{"compound": "HBr adsorbed on Mo(110)", "method": "rev-vdW-DF2", "remark": "this method missed its lab check on binding energies", "free energy of adsorption with harmonic vibrational contributions at 200 °C and 10 Pa [eV]": 0.53, "free energy of adsorption with harmonic vibrational contributions at 300 °C and 10 Pa [eV]": 0.75, "free energy of adsorption with harmonic vibrational contributions at 400 °C and 10 Pa [eV]": 0.96}
{"compound": "CH3NC(CH3)NCH2 adsorbed on Ru(0001)", "method": "rev-vdW-DF2", "remark": "this method missed its lab check on binding energies", "free energy of adsorption with harmonic vibrational contributions at 200 °C and 10 Pa [eV]": -1.94, "free energy of adsorption with harmonic vibrational contributions at 300 °C and 10 Pa [eV]": -1.64, "free energy of adsorption with harmonic vibrational contributions at 400 °C and 10 Pa [eV]": -1.35}
{"compound": "SiF4 adsorbed on Si-terminated tetragonal MoSi2(112)", "method": "rev-vdW-DF2", "remark": "this method missed its lab check on binding energies", "free energy of adsorption with harmonic vibrational contributions at 200 °C and 10 Pa [eV]": 0.86, "free energy of adsorption with harmonic vibrational contributions at 300 °C and 10 Pa [eV]": 1.07, "free energy of adsorption with harmonic vibrational contributions at 400 °C and 10 Pa [eV]": 1.27}
{"compound": "SiH₂Cl₂ adsorbate on a Si/Ti-terminated (131) slab of C54-type TiSi₂ (bulk axes a < b < c)", "method": "rev-vdW-DF2", "remark": "this method missed its lab check on binding energies; some starts fell apart, so it may be short-lived", "free energy of adsorption with harmonic vibrational contributions at 200 °C and 10 Pa [eV]": -0.45, "free energy of adsorption with harmonic vibrational contributions at 300 °C and 10 Pa [eV]": -0.20, "free energy of adsorption with harmonic vibrational contributions at 400 °C and 10 Pa [eV]": 0.05}